We ran HSE on an O vacancy (charge +1; the missing O was bonded to 3 In; nearest metals In at 2.1 Å, In at 2.5 Å, In at 2.6 Å, In at 3.1 Å and In at 3.3 Å) in amorphous In-Zn oxide (In:Zn = 5:1) (remark: not checked against measurements; a learned potential made the glass; it may ionize in a larger cell) and found that its energy above the average of the two neighbouring charge states (positive values indicate a form that is never stable) is 0.92 eV.

We ran LAK on r2SCAN geometries on an O atom (bonded to 2 In, 1 Ga and 1 Zn; 3.65 Å from the defect) at interstitial H (charge -1; as a hydroxyl; nearest metals Zn at 2.4 Å, Ga at 2.5 Å, Ga at 2.5 Å, In at 2.7 Å and Zn at 3.2 Å) in amorphous InGaZnO4 (remark: such values missed their lab check; a learned potential made the glass; metals trap two of the electrons, and in HSE06 such forms are almost never as stable as charge +1; includes a lasting rearrangement of the glass) and found that its electric quadrupole coupling constant C_Q of the O-17 nucleus is 1.61 MHz.

When an isolated system of one neutral yttrium atom and one neutral palladium atom (lowest state found, a positive value means Pd is the positive end of the dipole) is calculated with scalar-relativistic r2SCAN, the electric dipole moment at an internuclear distance of 2.2 Å is -2.65 D.

We ran r2SCAN+rVV10 on the W_n cluster (n = 3) on Si(100)-(2×1) precovered with one NH2 + H pair per dimer, all NH2 on a single side of the dimer row (lowest-energy configuration found, surface reaction allowed) (remark: this method missed its lab check; an atom lies within the surface; includes the cost of raising sunken adatoms to the surface; it reacts with the surface, and a lower structure may well be missing) and found that its E_b = [n E_adatom/slab − E_cluster/slab − (n − 1) E_slab]/n is 1.30 eV.